DFT results

Compound & Symmetry & System & Functional & m_Li at the TS [Bohr magnetons] & V_rel (saddle point) [Å3] & Shortest Li-Al interatomic distance at the saddle point [Å] & Shortest Li-Ti interatomic distance at the saddle point [Å] \\
\hline
hexagonal Ti2AlC & P63/mmc, no. 194 & lithium hopping between interstitial positions & r2SCAN & 0 & 10.4 & 2.19 & 2.55 \\